Computed values

rev-vdW-DF2 predicts that HNEtMe adsorbed on bare Mo(110) (coverage 0.89 × 10¹⁴ cm⁻², molecular state) has a min. d(N–Mo), adsorbate N to surface Mo of 2.35 Å.